Simulation summary

Crystal & Symmetry & System & Theory & Result & measured \\
\hline
Zr2Cu2Ga3 & I4/mmm & - & DFT (r2SCAN) & calculated density 7.58 g/cm³; decomposition energy (negative if stable) 290 meV atom⁻¹; cohesion energy 4.18 eV per atom; density of states at the Fermi level 0.50 per eV per atom & - \\
YTaGe & P4/nmm & - & DFT-PBEsol & calculated density 9.24 g/cm³; decomposition energy (negative if stable) 0 meV atom⁻¹; density of states at the Fermi level 0.55 per eV per atom & - \\
Sc36Ru24Zn12C & Fmm2 & no spin & DFT (r2SCAN) & calculated density 6.48 g/cm³; cohesion energy 4.96 eV per atom; density of states at the Fermi level 0.559 per eV per atom & - \\
Rh$_{4}$Ge$_{3}$Sb & Pm & - & DFT (r2SCAN) & calculated density 9.70 g/cm³; decomposition energy (negative if stable) 22 meV atom⁻¹; cohesion energy 5.04 eV per atom; density of states at the Fermi level 0.30 per eV per atom & - \\
K$_{3}$Ca$_{2}$Cl$_{7}$ & I4/mmm & - & r²SCAN+rVV10 & calculated density 2.02 g/cm³; decomposition energy (negative if stable) 60 meV atom⁻¹; cohesion energy 3.88 eV per atom & - \\
CaMgO$_{2}$ & Pnma & - & DFT (r2SCAN) & calculated density 3.40 g/cm³; decomposition energy (negative if stable) 102 meV atom⁻¹; cohesion energy 5.36 eV per atom & - \\
Y$_{6}$WO$_{12}$ & R$\bar{3}$ & - & DFT (r2SCAN) & calculated density 5.89 g/cm³; decomposition energy (negative if stable) -9 meV atom⁻¹; cohesion energy 7.14 eV per atom & Y6WO12 (Fm-3m): density 6000 kg/m³ \\
Sc$_{6}$Ni$_{2}$Pd & Immm & - & DFT (r2SCAN) & calculated density 4.73 g/cm³; decomposition energy (negative if stable) 21 meV atom⁻¹; cohesion energy 4.60 eV per atom; density of states at the Fermi level 0.88 per eV per atom & - \\
Mg$_{2}$PdCd$_{2}$ & I4/mmm & - & DFT (r2SCAN) & calculated density 6.73 g/cm³; decomposition energy (negative if stable) 0 meV atom⁻¹; cohesion energy 2.29 eV per atom; density of states at the Fermi level 0.26 per eV per atom & - \\
VFeB & Pnma & - & DFT (r2SCAN) & calculated density 6.75 g/cm³; decomposition energy (negative if stable) 114 meV atom⁻¹; cohesion energy 5.67 eV per atom; density of states at the Fermi level 0.38 per eV per atom & - \\
Hf$_{6}$Rh$_{7}$Al$_{16}$ & Fm$\bar{3}$m & - & DFT-PBEsol & calculated density 8.16 g/cm³; decomposition energy (negative if stable) -31 meV atom⁻¹; density of states at the Fermi level 0.57 per eV per atom & - \\
In4AsP3 & Amm2 & - & r²SCAN+rVV10 & calculated density 4.98 g/cm³; decomposition energy (negative if stable) 4 meV atom⁻¹; cohesion energy 3.38 eV per atom & - \\